{"compound": "C8H14O4", "space_group": "P1", "system": "at 0.5 GPa", "method": "rVV10", "remark": "doubtful", "m_h* (harmonic average over directions) [m0]": 4.209}
{"compound": "CsBiCl6", "space_group": "R-3m", "method": "PBEsol", "remark": "doubtful", "m_h* (harmonic average over directions) [m0]": 1.672}
{"compound": "SbNO", "space_group": "I212121", "method": "PBEsol", "m_h* (harmonic average over directions) [m0]": 2.809}
{"compound": "MgPb3Se2Te2", "space_group": "R3m", "method": "AK13", "m_h* (harmonic average over directions) [m0]": 0.220}